HSE06+SOC gives n-type conduction in triclinic ZnTaO$_{3}$F (space group P-1) a thermoelectric power at 300 K and a carrier density of 1e+18 cm⁻³ of -636 μV K⁻¹, a thermoelectric power at 300 K and a carrier density of 1e+19 cm⁻³ of -439 μV K⁻¹, a thermoelectric power at 300 K and a carrier density of 1e+20 cm⁻³ of -246 μV K⁻¹ and a thermoelectric power at 300 K and a carrier density of 1e+21 cm⁻³ of -80 μV K⁻¹.
r2SCAN+SOC predicts that holes in Ba2Ca2BiSbS (space group I4mm) (remark: The undoped crystal's own electrons and holes change the coefficient by 10 μV/K or more up to 10¹⁸ per cm³ at 600 K and up to 10¹⁹ at 900 K, and the second set's often at heavier doping and lower temperature too. Those values hang on the gap, and on giving electrons and holes the same relaxation time. r2SCAN usually makes a gap too narrow. HSE06 gives these bands a gap of 0.56 eV) has a thermoelectric power at 300 K and a carrier density of 1e+18 cm⁻³ of 398 μV K⁻¹, a thermoelectric power at 300 K and a carrier density of 1e+19 cm⁻³ of 211 μV K⁻¹, a thermoelectric power at 300 K and a carrier density of 1e+20 cm⁻³ of 72 μV K⁻¹ and a thermoelectric power at 300 K and a carrier density of 1e+21 cm⁻³ of 16 μV K⁻¹.